Simulation summary

formula & space group & system & functional & remark & result & measured \\
\hline
BeZn4S5 & I-4m2 & +1.2% biaxial strain in the (001) plane & HSE06 & - & calculated VBM–CBM gap 3.65 eV & - \\
BaSrSi & F-43m & - & PET-OMAD-S (machine-learned potential) & - & V/N 38.2 A^3/atom & - \\
Ba2Hg & I4/mmm & - & LDA & doubtful: it includes the strain energy of another functional's geometry & enthalpy of formation -0.40 eV/atom & - \\
tin monosulfide & P3m1 & (0001) biaxial strain, ε = +0.75% & LDA & doubtful: it relaxed to a cell whose proportions differ from the given one's by over 8% & calculated VBM–CBM gap 0.00 eV & unstrained SnS (herzenbergite, Pnma): band gap = 1.1 eV (indirect) \\
Lu2PdAg & P4/mmm & - & r²SCAN & - & enthalpy of formation -0.64 eV/atom & - \\
HfSn2S5Se & Cm & - & r2SCAN+D3(BJ) & - & V/N 23.6 A^3/atom & - \\
HfSnSSe3 & P3m1 & - & r2SCAN+D3(BJ) & - & average electron effective mass 0.41 m₀ & - \\
Ti2Ir2BiSb & P-4m2 & - & PET-OMAD-S (machine-learned potential) & - & B0 158 GPa & - \\